Within r2SCAN, defect pyrochlore sodium metatantalate is found to have a mass density of 5.94 g/cm3, an energy above the convex hull of competing phases of 107 meV/atom and a cohesive energy of the solid of 6.30 eV atom⁻¹. In the lab, NaTaO3 (Pnma) shows a density of 7.127 g/cm³ (single crystal).
RbB2F7 (Cm) was studied in r2SCAN+rVV10, where its magnetic moment per atom equals 0.00 Bohr magnetons per atom.
3R-tantalum carbosulfide was studied in r2SCAN+rVV10, where its magnetic moment per atom equals 0.00 Bohr magnetons per atom.
Mg7Si3O13 (P-43n) was studied in r2SCAN, of the electrons alone, at long wavelengths, where its birefringence equals 0.000 and its real part of the refractive index equals 1.587.
InTaS2 (P-6m2) was studied in r2SCAN, where its r2SCAN electron-phonon resistivity at 300 K in the lowest-resistivity direction equals 39.86 μΩ·cm, its r2SCAN electrical resistivity anisotropy ratio (max/min) equals 1.38, its ρ_ph(77 K) from Ziman's formula with r2SCAN equals 8.58 μΩ·cm, its r2SCAN phonon-limited TCR at 300 K equals 0.36 % per K, its Drude relaxation time at 300 K (r2SCAN) equals 7.8 fs and its ħω_p (r²SCAN) equals 3.78 eV.
Within PBE, Ca2AuBi (Fm-3m) is found to have an atomic volume of 27.6 Å^3/atom.
Ag5Ge (R32) was studied in PBEsol, where its magnetic moment per atom equals 0.00 Bohr magnetons per atom.
Within r2SCAN+rVV10, Mg2P2Se6 (R-3) is found to have a theoretical Kane energy parameter of the lowest vertical band-to-band transition of 0.00 eV and a theoretical energy of the absorption threshold above the fundamental gap of 0.46 eV.
Within r2SCAN+rVV10, from the optical spectrum, Li2BaBi2 (I4/mmm) is found to have a plasma frequency of the conduction electrons of 4.41 eV.
Hf2AlB2 (P-6m2) was studied in r2SCAN, where its magnetic moment per atom equals 0.00 Bohr magnetons per atom.
Within BSE on r2SCAN, (HF)(NF3) (P2_1) is found to have a nitrogen K-edge XANES linear dichroic signal of 12.481 Mb and a BSE core-exciton binding energy of the first N K-edge peak of 9.4 eV.
Within r2SCAN, K3Si3B2O10Cl (P1) is found to have a magnetic moment per atom of 0.00 Bohr magnetons per atom.
RbNaTe (P63/mmc) was studied in r2SCAN, where its minimum vertical gap E_g,dir of the model's initial r²SCAN bands equals 2.54 eV.
Within r2SCAN+rVV10, Au3TaTe4 (I-42m) is found to have a magnetic moment per atom of 0.00 Bohr magnetons per atom.
PdGa2Al3 (I4cm) was studied in r2SCAN, from the optical spectrum, where its plasma frequency of the conduction electrons equals 4.13 eV.
Within r2SCAN, ZnBeSi2O6 (C2) is found to have a bulk elastic modulus of 79 GPa.
sodium acid fluoride (NaHF2) (Pnnm) was studied in derived from r2SCAN and from harmonic phonons (PBEsol), where its PBEsol harmonic phonon heat capacity per unit volume at 298 K equals 2.61 MJ/(m³·K).
Within G0W0 with the Wannier-Mott model (from r2SCAN), Tl3(BH4)Br2 (P3m1) (remark: with the binding by the Wannier-Mott model) is found to have a theoretical optical bandgap at the G0W0/BSE level of 4.08 eV.
Within r2SCAN+rVV10, InHfS4Cl (Pmmn) is found to have an average electron effective mass of 0.60 m₀.
Within r2SCAN, Li6HfTi2N6 (P-3) is found to have a theoretical energy gap of 1.88 eV.
BaZnSn3 (I4mm) was studied in r2SCAN, for the best-conducting or the mean polarisation, where its lowest plasmon energy (best-conducting or mean polarization) equals 11.36 eV.
MgGaCl3 (R3c) was studied in r2SCAN+rVV10, where its theoretical energy gap equals 4.29 eV.
Within r2SCAN+rVV10, NbWO3Cl4 (Cm) is found to have an E_form of -1.93 eV atom⁻¹.
LuTaO4 (I41/a) was studied in HSE06, where its theoretical energy gap equals 6.04 eV.
Within Slack's formula on r2SCAN's elastic constants, MgNb2O4 (Imm2) is found to have a lattice thermal conductivity at 300 K from the Slack model of 25.8 W/m·K.
Li4SrP2 (P6_3/mmc) was studied in r2SCAN, where its E_form equals -0.94 eV atom⁻¹.
SiPCl (P-3m1) was studied in r2SCAN+rVV10, where its magnetic moment per atom equals 0.00 Bohr magnetons per atom.
Zr3I4Br2 (Cm) was studied in r2SCAN, where its electron effective mass in the lightest direction equals 0.51 m₀, its heaviest principal electron mass equals 1.01 m₀, its conduction-band density of states effective mass equals 0.89 m₀, its interband spacing to the next-higher band at the electron band edge equals 0.15 eV, its smallest splitting between the lowest and next conduction bands near the conduction band minimum equals 0.14 eV and its minimum eigenvalue of the hole effective-mass tensor equals 0.43 m₀.
Within HSE06, chalcopyrite AgFeSe2 (I-42d) is found to have an atomic volume of 24.6 Å^3/atom.
NbReSi (P-62m) was studied in PBEsol, where its electron-phonon-coupling-weighted log-average phonon energy equals 16.5 meV, its London penetration depth λ_L in the clean limit equals 93 nm, its clean-limit coherence length equals 25 nm, its superconducting gap anisotropy on the Fermi surface equals 48 % and its product λ⟨ω²⟩ of EPC constant and mean square phonon frequency equals 329 meV².
SnGe4Te5 (R3m) was studied in r2SCAN+rVV10, where its magnetic moment per atom equals 0.00 Bohr magnetons per atom.
Within r2SCAN, MgPdIn (Pnma) is found to have a theoretical energy gap of 0.00 eV.